First-principles data

With PET-OMat-S (machine-learned potential), we obtain for tetragonal CoNi12Ag3 [#123] a cell volume per atom of 12 Å^3/atom.
With HSE06+BSE, we obtain for orthorhombic yttrium tantalate (YTaO4) [#36] (uniaxially strained by +3% along [001], zero transverse strain) a binding energy E_bind of the lowest momentum-direct exciton of 0.509 eV, a photon energy of the first optically allowed exciton resonance of 4.792 eV and a refractive index at 589 nm including excitonic effects of 2.199.